According to r²SCAN+rVV10, the etch step *AlF + *O + HCl(g) → *AlF-Cl + *O-H (HCl splitting its H-Cl bond) on fluorinated α-Al2O3(1-102) slab with a terminal F density of 8.2 nm⁻² and a bridging F density of 8.2 nm⁻² (at a site with one Al that starts bonded to O at 1.83, O at 1.85, O at 1.88, O at 1.94, O at 2.00 and F at 1.93 Å, 1.22 nm² cell) (remark: the surface is metastable, as it has a lower form) has an E_HOMO − E_vac of the slab before reaction of -11.29 eV and a vacuum-aligned LUMO level of the starting slab of -5.05 eV.

At the r²SCAN+rVV10 level, the reaction AlMe3 → AlMe2* + Me* (dissociative adsorption) on bare GaN(10-10) (lateral cell size 0.99 nm²) shows an E_HOMO − E_vac of the slab before the reaction step of -5.87 eV, an E_LUMO − E_vac of the slab before reaction of -3.95 eV and a Δμ (outward, per cell), adsorbed products minus pre-step surface of 0.07 e Å.

According to r²SCAN+rVV10, the reaction O-InMe2* + H → O-InMe* + CH4 (ligand's removal by a hydrogen atom; following O-H* + InMe3 → O-InMe2* + CH4; the grafted In is bonded to one O and one OH of the surface) on α-cristobalite SiO2(101) at a hydroxyl coverage of 4.9 nm⁻² (one OH per silanol Si) (lateral cell size 1.63 nm²) has an E_HOMO − E_vac of the slab before the reaction step of -6.59 eV, an E_LUMO − E_vac of the slab before reaction of -1.40 eV, a slab HOMO energy vs. vacuum after reaction (any gas-phase product removed) of -5.13 eV and an E_LUMO of the reacted slab vs. vacuum (any gas-phase product removed) of -3.44 eV.

At the r²SCAN+rVV10 level, the etch step *Al + *NH + HF(g) + NH3(g) → *Al-F + *NH-H + NH3(g) (HF splitting its H-F bond over Al and NH, with NH3 as the proton's relay) on AlN(10-10), with one F on each top Al and one H on each top N (0.93 nm² cell) (remark: the product has a lower form) shows a slab HOMO energy vs. vacuum after reaction, with any gas-phase product removed of -8.78 eV, a slab LUMO energy vs. vacuum after reaction, with any gas-phase product removed of -3.52 eV and an outward dipole difference per cell, μ_final − μ_initial, between the surfaces after and before the step, with any gaseous product desorbed of -0.12 e Å.

According to r²SCAN+rVV10, the etch step (*C)2(*CH)CH + HCl(g) → (*C)(*CH)CHCl + *CH (HCl breaking the C-C back bond) on diamond(100)-(2×1), with one H on each dimer atom (1.01 nm² cell) (remark: its k-points omit Γ, so the gap may be too wide) has an E_HOMO − E_vac of the slab before reaction of -4.66 eV and a vacuum-aligned LUMO level of the starting slab of -0.30 eV.

At the r²SCAN+rVV10 level, the etch step (*N)SiCl3 + HCl(g) + H2O(g) → *NH + H2O(g) + SiCl4(g) (HCl breaking the last Si-N back bond, with H2O as the proton's relay; once the site has reacted with 2 HCl) on β-Si3N4(0001) with Cl and NH coverages of 6.0 and 6.0 nm⁻² (1.50 nm² slab model) (remark: includes the strain of a crowded layer; one edge is a state of the slab's back) shows an E_HOMO − E_vac of the slab before reaction of -6.51 eV, a vacuum-aligned LUMO level of the starting slab of -1.90 eV, a slab HOMO energy vs. vacuum after reaction, with any gas-phase product removed of -6.28 eV and a slab LUMO energy vs. vacuum after reaction, with any gas-phase product removed of -1.66 eV.

At the r²SCAN+rVV10 level, a neutral N atom on Si's site in H-terminated Si(001)-(2×1) under −3.0% biaxial strain (lateral cell size 2.22 nm²) (remark: its k-points omit Γ, so the gap may be too wide) shows a highest occupied level of the slab (with N in the top atomic layer, without that site's H, relative to vacuum) of -4.89 eV and a lowest unoccupied level of the slab (with N in the top atomic layer, without that site's H, relative to vacuum) of -3.76 eV.

At the r²SCAN+rVV10 level, the reaction O-H* + AlMeCl2 → O-AlCl2* + CH4 (first ligand exchange) on hydroxylated monoclinic HfO2(-111), with 2.3 terminal OH and 2.3 bridging OH per nm² (1.31 nm² cell) shows a slab HOMO energy vs. vacuum after reaction (any gas-phase product removed) of -7.28 eV, an E_LUMO of the reacted slab vs. vacuum (any gas-phase product removed) of -2.43 eV and a μ_after − μ_before for the surface in this step (per cell, outward component, without any gaseous product) of -0.19 e Å.